reaction Rh(C2H4)2(acac)* → Rh(C2H4)(acac)* + C2H4* on Rh(111) precovered with 5.1 C2H5 per nm², 1.57 nm² cell, acac: acetylacetonate | optB88-vdW//rev-vdW-DF2 (remark: the same calculation in rev-vdW-DF2 missed its lab check on clean surfaces' barriers; the barrier may be too high, as the path starts above the reactants' lowest state; no saddle, and the path may rise further) | energy of the proposed path's top above the adsorbed reactant 1.46 eV | energy of the proposed path's top relative to the gas-phase reactant 0.50 eV
the reaction Si(CH3)2(OC(CH3)(CHC(CH3)(O)))* → acac* + Si(CH3)2* on Cu(111), acac: acetylacetonate | rev-vdW-DF2 (remark: this method missed its lab check; no saddle was found on the path) | energy of the proposed path's top above the adsorbed reactant 0.83 eV